DFT results

| formula | symmetry | method | energy of formation [eV per atom] |
|---|---|---|---|
| F₆Fr₂O₂ | P1 | r2SCAN meta-GGA | -1.21 |
| Ca₃Co₃N₅ | P1̄ | r2SCAN meta-GGA | -0.53 |
| BiGaMnO₅ | Pbam | r2SCAN+U | -1.83 |
| CeCl₄S₄ | P1̄ | r2SCAN+rVV10 | -1.18 |
| Ag₅BiS₆ | C2/m | r2SCAN meta-GGA | -0.10 |
| Ga₂Y₅ | C2/c | r2SCAN meta-GGA | -0.44 |
| Ti5Co4In | P4/mmm | r2SCAN meta-GGA | -0.35 |
| Br₁₂PPu₇ | R3̄ | r2SCAN+U | -1.84 |
| Cs2Cu2USe4 | C2/m | r2SCAN+rVV10 | -1.19 |
| Ca3Ga3Ge2 | Cmcm | r2SCAN meta-GGA | -0.60 |
| AlAu₂GaLa | I4̄m2 | r2SCAN meta-GGA | -0.77 |
| Ac₃AuO₆ | P2/m | r2SCAN meta-GGA | -2.87 |